At the LDA on r2SCAN+rVV10 geometries level, a freestanding (111)-oriented HfO2 thin film 5 cation layers thick, cut from the ferroelectric orthorhombic Pca2_1 phase (polar direction [001], 1×2 periodicity, OH⁻/H⁺ adsorbed on the positive/negative surface, 3 of each ion per 90 Å² cell) (remark: not checked against measurements; includes the effect of the field from its faces' net charge) shows an excess energy per surface area (mean of both faces, relative to the crystal and free H2O at 0 K) of 1.039 J/m², an energy relative to the bulk monoclinic (P21/c) phase and free H2O at 0 K of 339.8 meV per cation and an energy change from the bare film (per pair of charges put on the faces, taking up H2O, negative if favorable) of -2.355 eV.

According to PBEsol on r2SCAN+rVV10 geometries, RP Sr4Ti3O10 ((001) film at -0.5% biaxial strain, space group Cmce, the ideal Ruddlesden-Popper cell's axes a ≤ b) (remark: not checked against measurements) has a mean Born effective charge of Sr along a of 2.47 e, a mean Born effective charge of Sr along b of 2.47 e, a mean Born effective charge of Sr along c of 2.67 e, a mean Born effective charge of Ti along a of 7.19 e, a mean Born effective charge of Ti along b of 7.19 e and a mean Born effective charge of Ti along c of 6.13 e.

At the LAK on r2SCAN geometries level, an O atom (bonded to 3 In and 1 Zn; 3.46 Å from the defect) at interstitial H (charge -1; as a hydroxyl; nearest metals Ga at 2.3 Å, In at 2.4 Å, In at 2.6 Å, Zn at 2.7 Å and In at 2.7 Å) in In-Ga-Zn oxide (amorphous, 4:1:1 metal atomic ratio) (remark: such values missed their lab check; a learned potential made the glass; metals trap two of the electrons, and in HSE06 such forms are almost never as stable as charge +1) shows a quadrupole coupling C_Q of ¹⁷O of 2.45 MHz.

According to r2SCAN+rVV10 on rev-vdW-DF2 geometries, an ordered monolayer of the thiol C11H22S (R-SH → RS* + ½ H2, R = undec-10-enyl) on bare (111)-oriented copper surface (remark: this kind of calculation missed its lab check; without the metal adatoms that real thiolates bind) has a packing density with the lowest energy per molecule (out of 3.64, 4.55 and 5.21) of 3.64 molecules/nm².

According to HSE06, Hf-site Zn near the a-HfO2/a-InGaZn4O7 interface (site in the amorphous HfO2 film, 1.0 Å off interface 1, CN = 5 (O)) (remark: one site in one model; a metastable level; the glass itself may hold the carrier; this method missed its lab check) has a transition level above valence band of amorphous InGaZn4O7 (0/-1) of 1.89 eV, a transition level below conduction band of amorphous InGaZn4O7 (0/-1) of 0.59 eV, a transition level above valence band of amorphous HfO2 (0/-1) of 1.62 eV and a transition level below conduction band of amorphous HfO2 (0/-1) of 3.94 eV.

At the a collision-limit estimate on PBE0-D3(BJ) level, the gas-phase reaction Zn(tBu)2 → Zn(tBu) + tBu (remark: not checked against measurements) shows a log10 of an upper bound on the high-pressure rate constant in s⁻¹ (200 °C) of -3.1, a log10 of an upper bound on the high-pressure rate constant in s⁻¹ (300 °C) of 1.0 and a log10 of an upper bound on the high-pressure rate constant in s⁻¹ (400 °C) of 3.8.

At the rev-vdW-DF2//r2SCAN+rVV10 level, the reaction C2H3O2* + H2 → AcOH + H* at a full inhibitor layer of acetic acid (bound by AcOH + OH* → C2H3O2* + H2O; 0.7 per nm²) on model SiOCH: methylated a-SiO2, 2.8 Si-CH3 nm⁻², 1.4 OH nm⁻² (in-plane cell area 1.45 nm²) (remark: r2SCAN+rVV10 missed its lab check on layers' densities and losses; one patch of a glass that a learned potential made; the slab may have a lower form) shows an activation barrier (from the adsorbed state) of 1.44 eV, a transition-state energy (relative to the separated reactants) of 1.36 eV, a reaction energy (from the separated reactants to the adsorbed products) of 0.54 eV, a reaction energy (from the separated reactants to the separated products) of 0.92 eV and a desorption energy of the gaseous product of 0.39 eV.

According to PBEsol, zirconium diboride (ZrB2) (space group P6/mmm, #191) (AlB2-type crystal, [0001] shear loading on (10-10), cell otherwise free to relax) has a true shear stress (at 21% shear strain) of 46.0 GPa, a true shear stress (at 24.5% shear strain) of 50.0 GPa, a true shear stress (at 28% shear strain) of 52.8 GPa and a true shear stress (at 29.8% shear strain) of 53.0 GPa.

According to harmonic transition-state theory on optB88-vdW//rev-vdW-DF2, O atom transfer from adsorbed CH3O to the Si-terminated NiSi2(111) surface, leaving CH3* (remark: the same calculation in rev-vdW-DF2 missed its lab check on barriers) has a log10 of the forward rate constant in s⁻¹ (200 °C) of -9.6, a log10 of the forward rate constant in s⁻¹ (300 °C) of -5.6, a log10 of the forward rate constant in s⁻¹ (400 °C) of -2.7 and a log10 of the backward rate constant in s⁻¹ (300 °C, per site at unit coverages) of -8.4.

According to r2SCAN-D4/SMD//B3LYP-D4, HF-induced Ge-Ge bond breaking in GeH(OH)2-GeH3 (a germanium cluster model) in water (associative pathway, 3 additional explicit waters, etchant concentration 1 mol/L) (remark: this method missed its lab check; ωB97M-V's barriers for Ge and SiGe are far above those from measured etch rates) has a Gibbs energy barrier at 25 °C (largest rise from the reactants or any minimum reached first) of 133.4 kJ/mol and a log10 of the Eyring rate per bond in s⁻¹ (25 °C, 1 mol/L of etchant) of -10.6.

At the HSE06+D3(BJ)//r2SCAN+rVV10 level, bare Ge(100), with buckled dimers (p(2×2)) (remark: a thin slab's edges, which may be those of its other face) shows a valence band maximum relative to the vacuum level of -5.05 eV and a conduction band minimum relative to the vacuum level of -4.41 eV.

According to r2SCAN, a free-standing 0.56 nm thick (10-10) film of palladium silicide (Pd2Si) (space group P-62m, #189) ([0001] transport at 300 K, 7 atomic layers, two Pd-terminated surfaces with an as-cut outer Pd–Si interlayer distance of 0.34 Å) (remark: not checked against measurements) has a ballistic conductance per width (Fermi level shifted by -0.2 eV) of 3.35 G₀/nm, a ballistic conductance per width (Fermi level shifted by -0.1 eV) of 3.25 G₀/nm, a ballistic conductance per width (Fermi level shifted by +0.1 eV) of 2.33 G₀/nm and a ballistic conductance per width (Fermi level shifted by +0.2 eV) of 2.25 G₀/nm.